Simulation summary

Task: estimate the HSE06 ΔSCF on r²SCAN+rVV10 geometries result for a C atom (bonded to 2 O and C) of intact adsorbed tBuCOOH on dehydrated amorphous SiO$_2$ with strained, exposed Si sites and 1.4 free OH/nm² (coverage 0.69 × 10¹⁴ cm⁻²) (remark: its lab check passed, but had no case like this; one small patch, and a learned potential made the glass; the surface is metastable, as it has a lower form; at best metastable, as a reacted form is lower; less sure, as electrons probably drifted into a level that the hole pulls down).
Answer: C 1s XPS binding energy referred to the vacuum level of the surface before adsorption and calibrated to a single measured peak 296.05 eV